Computed values

formula & symmetry & theory & average distance between Sb and its 8 nearest neighbours [Å] \\
\hline
Fr$_{9}$BiSb$_{2}$ & Immm & hybrid DFT (HSE06) & 4.098 \\
Ba$_{5}$Sb$_{2}$O$_{2}$ & C2/m & hybrid DFT (HSE06) & 3.652 \\
BiSb$_{3}$V$_{4}$O$_{16}$ & P2 & hybrid DFT (HSE06) & 2.498 \\